Computed values

* monoclinic BaSnCuSe$_3$ (P2$_1$/m): MACE-MPA-0 (machine-learned potential) (remark: without LO-TO splitting) highest phonon wavenumber at q = 0 (without LO–TO splitting) 162 cm⁻¹